| crystal | symmetry | case | functional | remark | result |
|---|---|---|---|---|---|
| diamond-cubic Ge | Fd-3m | interstitial Mg, charge +2 | PBEsol (partly with r2SCAN force constants) + T-matrix | not checked against measurements; the host's gap nearly or wholly closes in this functional | ν_res, lowest resonant scattering frequency of phonons, sharp or broad, from phase shifts 3.4 THz |
| single Nb adatom on the Al(100) surface | - | - | transition-state theory on PBEsol | the same calculation in r2SCAN+rVV10 missed its lab check on barriers; the adatom is metastable, as it's lower once it enters or rearranges the surface; functionals disagree on its spin; the prefactor is assumed, and may be tenfold off | atomic exchange rate per path, adatom with surface atom, at 25 °C 2.6e+10 s⁻¹; atomic exchange rate per path, adatom with surface atom, at 100 °C 9.7e+10 s⁻¹; atomic exchange rate per path, adatom with surface atom, at 250 °C 4.8e+11 s⁻¹ |
| 4H-SiC | - | beryllium incorporated on the silicon sublattice neighboring vanadium incorporated on the silicon sublattice, 4H polytype, charge 0, spin 1/2, on the hexagonal site of Si and the quasi-cubic site of Si, about C1 symmetry, nucleus: V with 4 C at 1.85 to 1.97 Å, part of the defect, 4.45 Å from the atom with the most spin | DFT-HSE06 | transition-metal guests' couplings missed their lab check | A(⁵¹V) principal value (smallest in magnitude) -0.91 MHz; second-strongest principal component of the vanadium-51 hyperfine coupling -2.87 MHz; ⁵¹V principal hyperfine parameter Aii of greatest magnitude 3.21 MHz; core-electron contribution to the ⁵¹V Fermi contact coupling -2.40 MHz |
| C5H6(ad) → C5H5(ad) + H(ad) on the (100) facet of Ir | - | - | harmonic transition-state theory on r2SCAN+rVV10//rev-vdW-DF2 | the same calculation in rev-vdW-DF2 missed its lab check on barriers | log10 k_fwd (s⁻¹) at 200 °C 11.8; log10 k_fwd (s⁻¹) at 300 °C 12.1; log10 k_fwd (s⁻¹) at 400 °C 12.4; base-10 logarithm of the per-site reverse rate constant in s⁻¹ at 300 °C and unit coverages 2.9; reactive sticking coefficient at 300 °C (log10) 0.0 |